DFT results

crystal  space group  system  method  result
zinc-blende GeSi  F-43m  -  r2SCAN+rVV10  mass per unit volume 3.95 g/cm3; energy relative to competing phases 13 meV atom⁻¹; cohesive energy of the solid 4.43 eV atom⁻¹
GeSi2O6  C2  -  hybrid DFT (HSE06)  calculated band gap 6.81 eV
Na2C2O4  P21/c  (11-1) surface  DFT (r2SCAN)  surface formation energy 0.30 J m⁻²
Be2SiO4(21-31) slab  R-3  -  r2SCAN+rVV10  ionisation energy 7.73 eV